compound	symmetry	theory	remark	result
Ir2MgNa3O6	C2/m	HSE06	-	calculated least direct gap 1.58 eV
KPaOS2	P4/mmm	HSE06	-	calculated least direct gap 2.45 eV; calculated band gap with spin-orbit coupling 2.20 eV; calculated least direct gap with spin-orbit coupling 2.20 eV
HoPtSb	F-43m	r2SCAN	4f levels left out	calculated least direct gap 0.39 eV; calculated band gap with spin-orbit coupling 0.15 eV; calculated least direct gap with spin-orbit coupling 0.15 eV
NiLi2P2O7	P2_1	HSE06	-	calculated least direct gap 5.92 eV
Tl2CsSbCl6	R3	r2SCAN+rVV10	-	calculated least direct gap 3.32 eV; calculated band gap with spin-orbit coupling 3.11 eV
RuK2OF4	Pbam	HSE06	-	calculated least direct gap 2.68 eV
OsBrCl4	P-1	HSE06	-	calculated least direct gap 1.71 eV
Sn2PtPdHf2	Pm	HSE06	-	calculated least direct gap 0.86 eV; calculated band gap with spin-orbit coupling 0.73 eV; calculated least direct gap with spin-orbit coupling 0.82 eV